Calculated properties

the gas-phase reaction Cu(hfac)2 → Cu(CF3C(O)CHCO)(hfac) + CF3, hfac: hexafluoroacetylacetonate by a collision-limit estimate on r2SCAN-D4//PBE0-D3(BJ) with Lindemann falloff (remark: not checked against measurements) => common logarithm of an upper bound to k in s⁻¹ at 300 °C, N₂ bath gas at 100 Pa -6.6
gas-phase reaction CH3CHCCCH2 → CH2CCCH + CH3 by a collision-limit estimate on ωB97M-V//PBE0-D3(BJ) with Lindemann falloff (remark: not checked against measurements) => common logarithm of an upper bound to k in s⁻¹ at 300 °C, N₂ bath gas at 100 Pa -13.3